Computed values

the N_O defect in a-Ga-Zn-O (Ga/Zn = 5/1) (mean over sites) was studied in r²SCAN (remark: a learned potential made the glass; not checked against measurements, and a related check on crystals missed; the sites that gave a value needn't be typical), where its reaction energy of filling the O vacancy (negative if favourable) (from ½N2, charge +2 when empty and -1 when filled, Fermi level at the conduction band minimum) equals -1.46 eV.
Within HSE06, the Cl_O defect in a-In-Zn-O (In/Zn = 1/2) (mean over sites) (remark: a learned potential made the glass; not checked against measurements; the sites that gave a value needn't be typical) is found to have a reaction energy of filling the O vacancy (negative if favourable) (from ½Cl2, charge +2 when empty and +1 when filled, Fermi level at the conduction band minimum) of -1.99 eV.
Within HSE06, the F_O defect in a-Ga-Zn-O (Ga/Zn = 1/2) (mean over 4 sites with 1 Ga + 3 Zn around the replaced O) (remark: a learned potential made the glass; not checked against measurements) is found to have a reaction energy of filling the O vacancy (negative if favourable) (from ½F2, charge 0 when empty and +1 when filled, Fermi level at the conduction band minimum) of -3.98 eV and a reaction energy of filling the O vacancy (negative if favourable) (from ½F2, charge +2 when empty and +1 when filled, Fermi level at the conduction band minimum) of -4.77 eV.